First-principles data

gas-phase reaction YCl3(NMe3) → YCl3 + NMe3 | PBE0-D3(BJ) | Y-N distance to the leaving ligand in the reactant: 2.402 Å | total Wiberg-Mayer bond order to the leaving ligand: 0.39 | relaxed force constant of the bond that breaks: 105 N/m | Bader charge on the leaving ligand in the reactant: 0.09 e | electronic dissociation energy to unrelaxed fragments: 180 kJ/mol
2×1-reconstructed Si(100) with each dimer atom terminated by one H, reaction Si-H* + Hf(MeCp)2Me(OMe) → Si-Hf(MeCp)2(OMe)* + CH4 (ligand exchange on a hydrogen-ended surface), 1.18 nm² cell | rev-vdW-DF2//r2SCAN+rVV10 (remark: not checked against measurements; includes a rearrangement after desorption) | desorption energy of the gaseous product: -0.49 eV
normal As-As bond close to the interface between Al2O3 and the As-terminated In0.5Ga0.5As(001) surface, 1.2 Å into the In0.5Ga0.5As from interface 2, the lower As-terminated (001) face of In0.5Ga0.5As against Al2O3, total charge 0, reaction: As-As + H2 → As-H + H-As | r2SCAN (remark: one path at one site in one model; a higher saddle may be missing; more than one step, with one saddle converged; not checked against measurements) | energy of the transition state relative to the neutral site alone and H2 in the gas: 0.94 eV
Pca2_1 HfO2 (011) slab in vacuum (4 cation layers), polar axis c, bare | r2SCAN+rVV10 (remark: not checked against measurements; it may have no barrier to the lower form; only metastable) | mean cation Bader charge in cation layer 1 (counted from the polarization's positive face): 2.56 e | mean cation Bader charge in cation layer 2 (counted from the polarization's positive face): 2.63 e | mean cation Bader charge in cation layer 3 (counted from the polarization's positive face): 2.64 e | mean cation Bader charge in cation layer 4 (counted from the polarization's positive face): 2.60 e
3C-SiC in F-43m, Nb on C's site | r2SCAN | distance from the Nb atom to its nearest neighbour, C (charge +3): 2.14 Å | displacement of the Nb atom from the lattice site (charge +3): 1.34 Å | distance from the Nb atom to its nearest neighbour, C (charge +2): 2.27 Å | displacement of the Nb atom from the lattice site (charge +2): 1.11 Å | distance from the Nb atom to its nearest neighbour, Si (charge +1): 2.29 Å | displacement of the Nb atom from the lattice site (charge +1): 0.95 Å
gaseous Ni(C2H4)(CO), name: carbonyl(ethylene)nickel | ωB97M-V without VV10//ωB97X-D3(BJ) (remark: not checked against measurements) | mean static electronic polarizability: 10.6 Å³
nitrogen substituting for oxygen in amorphous indium gallium oxide with In:Ga = 3:1, charge +1, as N bonded to an O, with O bonded to In at 2.10 Å, In at 2.23 Å, and N bonded to In at 2.09 Å, Ga at 2.10 Å, In at 2.14 Å | r2SCAN (remark: a learned potential made the glass) | O-N bond length: 1.464 Å | highest harmonic wavenumber of the defect's atoms, with the host held: 896 cm-1 | Bader charge of that O: -0.86 e | Bader charge of that N: -0.87 e
Ge, I on a lattice site | DD-RSH-CAM (remark: an unsure finite-size correction; unreliable, as a larger cell changes the relaxation energy greatly; this method missed its lab check on levels) | relaxation energy (hole capture at charge 0): 0.03 eV
amorphous-phase Al2SiO5, reaction Si-O + NH3 → Si-NH2 + H-O of one molecule with one Si-O bond, at one 1.57 Å bond picked for a low transition state, with the attacked Si bonded to 4 O, and the leaving O to 1 Si and 1 Al at an angle of 147° to the bond, in the product | r2SCAN+rVV10 (remark: a learned potential made the glass; other bonds change too; the attacked bond doesn't fully break) | Bader charge of the attacked Si: 3.22 e | Bader charge of the leaving O: -1.54 e | Bader charge of the molecule's N: -1.58 e | Bader charge of the transferred H: 0.67 e
amorphous InGaZnO4 of low density (4.75 g/cm³), O atom (neighbours Ga at 1.93 Å (which has 5 O), In at 2.09 Å (5 O), In at 2.11 Å (6 O), In at 2.16 Å (6 O); 3.86 Å from the defect) at interstitial H (charge -1; as H on metal; nearest metals In at 1.9 Å, Zn at 1.9 Å, In at 2.3 Å, Ga at 3.1 Å and In at 3.3 Å) | r2SCAN (remark: such values missed their lab check; a learned potential made the glass; usually not the lowest form at this charge; includes a lasting rearrangement of the glass) | quadrupole coupling C_Q of ¹⁷O: -1.84 MHz | field-gradient asymmetry η: 0.61
rutile TiO2 in P4_2/mnm, no. 136, substitutional Cu on the Ti site, charge 0, spin 3/2, about C1 symmetry, nucleus: Cu with 6 O at 1.96 to 1.99 Å, part of the defect and with the most spin | HSE06 (remark: not checked against measurements; a lower, rearranged state exists) | quadrupole coupling eQVzz/h of ⁶³Cu: -13.2 MHz | field-gradient asymmetry η: 0.47
gaseous Zn(MeCp)⁺, cation of: (methylcyclopentadienyl)zinc | ωB97M-V//ωB97X-D3(BJ) | ground-state spin multiplicity: 1
rutile TiO2 with 2 Y_Ti and 1 V_O per 8-f.u. cell, lowest arrangement found, (110) film clamped to the lattice of SnO2, space group Imm2 | LDA (remark: not checked against measurements; for one orientation of the dopants) | strain energy relative to the stress-free cell: 33.8 meV per formula unit | mean in-plane stress (positive if tensile): 7.5 GPa | strain imposed on the film's plane through the basal lattice constant (positive if tensile): 0.61 % | strain imposed on the film's plane through lattice constant c (positive if tensile): 2.96 %
neutral S atom interacting with a neutral Ar atom in vacuum, lowest electronic state found, spin-unrestricted | scalar-relativistic r2SCAN | expectation value of S² (2.8 Å apart): 2.01 | expectation value of S² (3 Å apart): 2.01 | expectation value of S² (3.25 Å apart): 2.01
2,2,6,6-tetramethyl-3,5-heptanedione (enol) adsorbed on bare TiN(100), coverage 0.56 per nm², intact | r2SCAN+rVV10 (remark: this method missed its lab check) | adsorption energy (negative if bound): -2.37 eV
gas-phase reaction In(NH2)(NMe2)2 → In(NMe2)2 + NH2 | CCSD(T)//PBE0-D3(BJ) (remark: not checked against measurements; the program warned about an electronic state) | bond dissociation enthalpy at 298 K: 291.4 kJ/mol
bare β-Si3N4(0001), reaction SiH3(NiPr2) → SiH3* + NiPr2* (dissociative adsorption), 1.50 nm² cell | RPBE//r2SCAN+rVV10 (remark: not checked against measurements) | reaction energy (from the separated reactants to the product, at the best site found): -1.49 eV
Y3Ir in Pnma, no. 62, r2SCAN structure, axes c < a < b | HSE06 | ballistic conductance per area (across the (111) plane): 0.226 ×10¹⁵ S/m²
bare W(110), tetrakis(ethylmethylamido)hafnium adsorbed on a full inhibitor layer of ethanol (bound by EtOH → C2H5O* + ½ H2; 6.7 per nm²), 1.48 nm² cell | optB88-vdW//r2SCAN+rVV10 (remark: not checked against measurements) | molecular adsorption energy (negative if bound): -1.00 eV
gaseous RhCp2⁻, triplet, anion of: bis(cyclopentadienyl)rhodium | ωB97M-V//ωB97X-D3(BJ) (remark: the singlet is spin-contaminated, so the true gap is probably about twice this) | electronic energy of the singlet relative to the triplet: 0.33 eV
a free-standing (-111) film of 6 cation layers cut from monoclinic (P21/c) HfO2, bare, doped with 1 Al for Hf and 1 F for O per 44 Å² cell, dopants in the middle layers | r2SCAN+rVV10 (remark: not checked against measurements; the k-mesh can miss a band edge) | ionisation energy (face with the higher vacuum level): 6.87 eV | ionisation energy (face with the lower vacuum level): 6.81 eV | electron affinity (face with the higher vacuum level): 2.63 eV | electron affinity (face with the lower vacuum level): 2.56 eV | theoretical band gap (counting any surface states): 4.24 eV
the gas-phase dissociation ReO3Me → ReO3 + CH3 | PBE0-D3(BJ)//ωB97X-D3(BJ) (remark: not checked against measurements) | bond dissociation energy at 0 K: 3.48 eV
O_Ti in Ti(0001) (site depth 4.5 Å), O relaxes off the site | RPBE on rescaled rev-vdW-DF2 geometries (remark: the same calculation in rev-vdW-DF2 missed its lab check on pure metals; magnetic, but relaxed without spin) | substitution energy (O taken from gaseous H2O minus H2, Ti returned to solid Ti): -0.80 eV
amorphous In-Ga-Zn-O (In:Ga:Zn = 1:1:2), O atom (neighbours Ga at 1.91 Å (which has 3 O), Zn at 2.11 Å (4 O), In at 2.12 Å (5 O), In at 2.31 Å (6 O); 2.36 Å from the defect) at an O vacancy (charge 0; the missing O was bonded to 1 In, 1 Ga and 1 Zn; nearest metals Ga at 1.4 Å, In at 1.8 Å, Zn at 2.4 Å, Zn at 3.2 Å and Zn at 3.3 Å) | r2SCAN ΔSCF (remark: not checked against measurements; a learned potential made the glass) | core-level O 1s binding-energy shift (relative to its element's mean in the defect-free film): -0.62 eV
Os2Al3 in I4/mmm, no. 139, Os–vacancy pair on the Al sublattice | r2SCAN (remark: this method missed its lab check on diffusion in compounds; its lowest form is Os vacancy plus 2 × Os on Al's site; uses lower magnetic states in which it wasn't relaxed) | effective formation energy (stoichiometric crystal at 300 °C): 3.28 eV
SiO2 on Si(001), Si dangling bond (backed by three Si, a model of the Pb1 centre) near the interface, 0.6 Å into the Si from interface 2, total charge 0, reaction: Si-H + HF → Si-F + H2 | r2SCAN (remark: one path at one site in one model; not checked against measurements) | energy of the initial state relative to the neutral passivated site alone and HF in the gas: -0.15 eV | energy of the transition state relative to the neutral passivated site alone and HF in the gas: 1.38 eV | reaction energy from separated reactants to separated products: -0.93 eV
clean NiAl(110) slab, C atom (bonded to O and Cr, and to Ni of the surface; one of 2 alike) of intact adsorbed Cr(CO)6, coverage 1.08 per nm² | r2SCAN+rVV10 (remark: at best metastable, as a reacted form is lower) | bond length C-O: 1.24 Å | bond length C-Cr: 2.09 Å | bond length C-Ni (to the surface): 1.82 Å | height above the adsorbate-free surface's top heavy atom: 1.6 Å
polar o-HfO2 with 6.25% of the cations replaced by Si, (001) film at -1% biaxial strain, one quasi-random Hf30Si2O64 cell, single domain, axis 1 the long one and 3 along the polarization as counted from fluorite | PBEsol (remark: not checked against measurements) | piezoelectric constant d33,f of a clamped film (along its normal): -3.88 pm/V
Sc2MgGa2 in P4/mbm, no. 127, r2SCAN structure | r2SCAN+SOC | product ρλ of resistivity and mean free path (constant mean free path, along a): 22.5 ×10⁻¹⁶ Ω m² | product ρλ of resistivity and mean free path (constant mean free path, along c): 11.1 ×10⁻¹⁶ Ω m² | product ρλ of resistivity and mean free path (constant mean free path, from the conductivity's mean over directions): 16.8 ×10⁻¹⁶ Ω m²
polar orthorhombic HfO2 containing Si on 3.12% of cation sites and uncompensated V_O on 3.12% of O sites, stress-free, one quasi-random Hf31SiO62 cell, single domain, axis 1 the long one and 3 along the polarization as counted from fluorite | r2SCAN+rVV10 (remark: not checked against measurements) | elastic constant C11: 384 GPa | elastic constant C22: 399 GPa | elastic constant C33: 379 GPa | elastic constant C23: 133 GPa | elastic constant C13: 114 GPa | elastic constant C12: 150 GPa
Os in P6_3/mmc, no. 194, unsupported Ø 1.24 nm nanowire with [0001] axial orientation, made, 37 atoms per repeat | r2SCAN (remark: not checked against measurements; magnetic here, unlike the bulk, perhaps spuriously) | excess energy over the bulk crystal (0 K): 1.170 eV/atom | excess energy per nominal surface area (0 K): 4.13 J/m²
saturated AlN(10-10) with one Al–NH2 bond per topmost Al and one N–H bond per topmost N, band of the antisymmetric N-H stretch of weakly hydrogen-bonded NH2 bonded to Al (6 modes per cell), 0.9 nm² cell | PBEsol (remark: not checked against measurements) | infrared intensity (per cell, field normal to the surface): 4.2 km/mol